Calculated properties

hexagonal MoRu2Co (P-6m2) was studied in PET-OMat-S (machine-learned potential), where its polycrystalline shear modulus in the Voigt-Reuss-Hill approximation equals 110.7 GPa, its VRH Young's modulus equals 285.7 GPa, its c11 equals 371.7 GPa, its c12 equals 163.7 GPa, its c13 equals 142.1 GPa and its c33 equals 404.1 GPa.
triclinic Sb4Te4Se3S (P1) was studied in PET-OMAD-S+D3(BJ) (machine-learned potential), where its polycrystalline shear modulus in the Voigt-Reuss-Hill approximation equals 16.55 GPa, its VRH Young's modulus equals 44.05 GPa, its highest zone-center phonon frequency of the computed cell equals 275.4 cm⁻¹, its ν (Hill average) equals 0.331, its polycrystalline longitudinal sound velocity equals 3.127 km s⁻¹ and its transverse wave speed cT in a polycrystalline solid equals 1.572 km s⁻¹.
tetragonal Sc4CoCu3 (P4/mmm) was studied in SevenNet-l3i5 (machine-learned potential), where its polycrystalline shear modulus in the Voigt-Reuss-Hill approximation equals 31.19 GPa, its VRH Young's modulus equals 85.10 GPa, its c11 equals 158.6 GPa, its c12 equals 75.83 GPa, its c13 equals 80.82 GPa and its c33 equals 148.2 GPa.
monoclinic OsInO4 (P21/c) was studied in MACE-MPA-0 (machine-learned potential), where its polycrystalline shear modulus in the Voigt-Reuss-Hill approximation equals 66.24 GPa, its VRH Young's modulus equals 175.9 GPa, its highest zone-center phonon frequency of the computed cell equals 628.3 cm⁻¹, its ν (Hill average) equals 0.328, its polycrystalline longitudinal sound velocity equals 5.547 km s⁻¹ and its transverse wave speed cT in a polycrystalline solid equals 2.809 km s⁻¹.
Within MACE-MPA-0 (machine-learned potential), tetragonal CeAu4ZnGa (I-4m2) is found to have a polycrystalline shear modulus in the Voigt-Reuss-Hill approximation of 15.00 GPa, a VRH Young's modulus of 42.81 GPa, a highest zone-center phonon frequency of the computed cell of 188.0 cm⁻¹, a ν (Hill average) of 0.427, a polycrystalline longitudinal sound velocity of 3.007 km s⁻¹ and a transverse wave speed cT in a polycrystalline solid of 1.072 km s⁻¹.
Within DFT (PBEsol), orthorhombic Cd4Zn3S7 (Imm2) is found to have a polycrystalline shear modulus in the Voigt-Reuss-Hill approximation of 23.01 GPa, a VRH Young's modulus of 62.05 GPa and a ν (Hill average) of 0.348.
orthorhombic ZrNbSb (Fmmm) was studied in PET-OMat-S (machine-learned potential), where its polycrystalline shear modulus in the Voigt-Reuss-Hill approximation equals 38.11 GPa, its VRH Young's modulus equals 103.6 GPa, its ν (Hill average) equals 0.359, its polycrystalline longitudinal sound velocity equals 4.677 km s⁻¹, its transverse wave speed cT in a polycrystalline solid equals 2.193 km s⁻¹ and its θD from the mean sound velocity equals 264.9 K.
orthorhombic HfTi2Sb (Cmcm) was studied in PET-MAD-S 1.6 (machine-learned potential), where its polycrystalline shear modulus in the Voigt-Reuss-Hill approximation equals 36.99 GPa, its VRH Young's modulus equals 99.47 GPa, its ν (Hill average) equals 0.344, its polycrystalline longitudinal sound velocity equals 4.305 km s⁻¹, its transverse wave speed cT in a polycrystalline solid equals 2.097 km s⁻¹ and its θD from the mean sound velocity equals 260.4 K.
Within MACE-MPA-0 (machine-learned potential), orthorhombic YNbN2O (Pmc21) is found to have a polycrystalline shear modulus in the Voigt-Reuss-Hill approximation of 46.56 GPa, a VRH Young's modulus of 123.5 GPa, a ν (Hill average) of 0.326, a polycrystalline longitudinal sound velocity of 5.692 km s⁻¹, a transverse wave speed cT in a polycrystalline solid of 2.892 km s⁻¹ and a θD from the mean sound velocity of 405.6 K.
Mg2GaBiN4 (Pmc21) was studied in DFT (PBEsol), where its polycrystalline shear modulus in the Voigt-Reuss-Hill approximation equals 57.23 GPa, its VRH Young's modulus equals 148.7 GPa, its highest zone-center phonon frequency of the computed cell equals 665.4 cm⁻¹, its ν (Hill average) equals 0.299, its polycrystalline longitudinal sound velocity equals 5.832 km s⁻¹ and its transverse wave speed cT in a polycrystalline solid equals 3.120 km s⁻¹.
Within DFT (PBEsol), rhombohedral Mg2HgZnS4 (R3m) is found to have a polycrystalline shear modulus in the Voigt-Reuss-Hill approximation of 19.41 GPa, a VRH Young's modulus of 52.72 GPa, a c11 of 92.02 GPa and a c12 of 46.19 GPa.
Within PET-MAD-S 1.6 (machine-learned potential), rhombohedral W3PN2 (R32) is found to have a polycrystalline shear modulus in the Voigt-Reuss-Hill approximation of 82.03 GPa, a VRH Young's modulus of 221.0 GPa, a highest zone-center phonon frequency of the computed cell of 494.4 cm⁻¹, a ν (Hill average) of 0.347, a polycrystalline longitudinal sound velocity of 4.974 km s⁻¹ and a transverse wave speed cT in a polycrystalline solid of 2.409 km s⁻¹.